amorphous InGaZnO4 with a low mass density of 5.53 g cm⁻³, O atom (neighbours Ga at 1.86 Å (which has 5 O), Zn at 2.08 Å (5 O), In at 2.25 Å (5 O); 3.36 Å from the defect) at an O vacancy holding one H (charge -1; as H on metal; the missing O was bonded to 3 In and 1 Ga; nearest metals Zn at 1.4 Å, In at 1.8 Å, In at 2.3 Å, Ga at 3.0 Å and Ga at 3.5 Å) / LAK on r2SCAN geometries (remark: such values missed their lab check; a learned potential made the glass; metals trap two of the electrons, and in HSE06 such forms are almost never as stable as charge +1; includes a lasting rearrangement of the glass) / ¹⁷O C_Q 4.88 MHz / EFG asymmetry parameter η 0.80
Mg-Ti co-doped h-BN-like AlN (4.17% Mg, 4.17% Ti of cation sites), constrained to be planar, no applied stress, one SQS realization with cell contents Al44Mg2Ti2N48 / LDA (remark: not checked against measurements) / ΔE vs. wurtzite (B4) 138.3 meV per formula unit
amorphous SiO2 with 4.1 OH/nm², (cyclopentadienyl)trimethoxohafnium adsorbed on a full inhibitor layer of acetic acid (bound by AcOH + OH* → C2H3O2* + H2O; 3.4 per nm²), A = 1.45 nm² per cell / transition-state theory on ωB97M-V//r2SCAN+rVV10 (remark: not checked against measurements; one patch of a glass that a learned potential made; the slab has a lower form; with estimated vibrations) / log10 of the first-order rate constant for molecular desorption in s⁻¹ at 150 °C 12.9
thermal ALD of molybdenum films on Mo(321) from MoCl5, with H2O as the second reactant, doses: 10 Pa for 2 s then 100 Pa for 10 s, with 5 s purges / a mean-field microkinetic model on optB88-vdW//rev-vdW-DF2 (worse than guessing on published processes) (remark: this model missed its lab check; every site acts as a step edge in the model; saturation is unsure, as dense layers rebuild the surface; no growth of Mo, with solid MoO2 favoured; that may be false, as this functional puts deposition too far uphill) / net Mo gain per ALD cycle at a substrate temperature of 400 °C 0.00 atoms/nm²
a-InGaZnO (In:Ga:Zn = 2:1:1), O atom (bonded to 1 In, 1 Ga and 1 Zn at 1.80 to 2.07 Å), defect-free quenched configuration #1 / LAK on r2SCAN geometries (remark: such values missed their lab check; a learned potential made the glass; the sign means little, as η is near 1) / ¹⁷O C_Q 3.83 MHz
ZrN (zirconium(III) nitride) (#225), vacancy-mediated lithium diffusion, substitutional on the Zr site, paired with V_Zr / optB86b-vdW on r2SCAN geometries (remark: not checked against measurements; activation energies built on it missed their lab check) / activation energy for migration in three dimensions 3.41 eV / highest saddle-point energy for solute jumps, relative to the most stable solute–vacancy pair 1.33 eV
bcc W(110) with an ordered adlayer of one O atom per primitive surface cell, (1×1) slab / r2SCAN (remark: the layer's order was imposed) / mean length of the W–O bonds joining the added atoms to the substrate 2.05 Å
diamond cubic Si (Fd-3m), Ga on Si's site next to a vacancy of Si, charge 0, spin 1/2, about Cs symmetry, nucleus: Si with 4 Si at 2.35 to 2.37 Å, 5.95 Å from the atom with the most spin, mean of 2 alike / PBEsol on HSE06 geometries / N↑ − N↓ in the atom's Voronoi cell 0.024 electrons
Rh(acac)3/SiH4 thermal ALD process for RhSi on Si-terminated RhSi(011) (MnP structure, b < a < c), doses: 10 Pa for 2 s then 100 Pa for 10 s, with 5 s purges, acac: acetylacetonate / a mean-field microkinetic model on RPBE//rev-vdW-DF2 (worse than guessing on published processes) (remark: this model missed its lab check; growth from the precursor alone may be false; the model has no sink for the precursor's carbon, so any that stays limits growth; no growth of RhSi; that may be false, as this functional puts deposition too far uphill) / net Rh gain per ALD cycle at a substrate temperature of 400 °C 0.00 atoms/nm² / net Si gain per ALD cycle at a substrate temperature of 400 °C 0.00 atoms/nm²
β-phase Si3N4 (0001) surface with areal densities of 6.0 NH2/nm² and 6.0 NH/nm², band of the Si-N stretch of NH2 bonded to Si (mixed with the motion of the slab's own bonds; 2 modes per cell) at the reacting site before the step N-H* + SiMe2(NMe2)2 → N-SiMe(NMe2)2* + CH4, in-plane cell area of 1.5 nm² / r2SCAN+rVV10 (remark: such values missed their lab check in r2SCAN+rVV10) / intensity-weighted harmonic frequency ΣI_iω_i/ΣI_i 837 cm-1 / harmonic frequency with H replaced by D 795 cm-1
clean Cu(111) surface, reaction [C4H9O3P]H* + Hf(OtBu)4 → [C4H9O3P]Hf(OtBu)3* + tBuOH (Hf(OtBu)4 = tetrakis(tert-butoxo)hafnium) at a full inhibitor layer of butylphosphonic acid (bound by BuPO3H2 → PC4H10O3* + ½ H2; 5.4 per nm²), less one molecule per cell,, A = 1.48 nm² per cell / rev-vdW-DF2//r2SCAN+rVV10 (remark: not checked against measurements; a chelated product may be lower; a product has no bond to the surface, and might desorb; the reference layer relaxed to a lower form) / reaction energy to the adsorbed products, relative to the separated reactants 1.08 eV
clean Ru(0001) surface, RuO4 adsorbed on a full inhibitor layer of 3-hexyne (bound by hexyne → C6H9* + ½ H2; 3.2 per nm²), A = 1.57 nm² per cell / transition-state theory on rev-vdW-DF2//r2SCAN+rVV10 (remark: not checked against measurements; the adsorbed precursor is ionized, so this holds only at about one per cell; with estimated vibrations) / Arrhenius activation energy of molecular desorption at 250 °C 0.79 eV / log10 of the first-order rate constant for molecular desorption in s⁻¹ at 150 °C 6.0 / log10 of the first-order rate constant for molecular desorption in s⁻¹ at 250 °C 7.8 / log10 of the first-order rate constant for molecular desorption in s⁻¹ at 350 °C 9.0
gaseous MnI3 / ωB97M-V//PBE0-D3(BJ) (remark: spin-contaminated) / multiplicity of the most stable spin state 5
bulk ZrF4 (C2/c), etch reaction ZrF4(s) + 3 HBr(g) → ZrFBr3(g) + 3 HF(g) / HSE06-D3(BJ)//r2SCAN+rVV10 (remark: only r2SCAN+rVV10 has a lab check's verdict) / overall reaction energy, normalized per atom removed 2.62 eV
gas-phase dissociative electron attachment e⁻ + InMe(OSiMe3) → In(OSiMe3) + CH3⁻ / PBE0-D3(BJ)//ωB97X-D3(BJ) (remark: not checked against measurements) / thermodynamic threshold (T = 0 K) 0.66 eV
hydrogen interstitial close to the amorphous ZrO2/amorphous Al2O3 interface, host a-ZrO2, depth from interface 1: 3.3 Å, bonded neighbors: 1 O at q = +1, 2 Zr at q = -1 / HISS (remark: one site in one model; the same calculation in HSE06 missed its lab check) / (+1/-1) charge transition level above the a-ZrO2 VBM 4.48 eV